First-principles data

* SnHg₂SiAs₄ in I-4, No. 82: r2SCAN+rVV10 formation enthalpy -0.04 eV per atom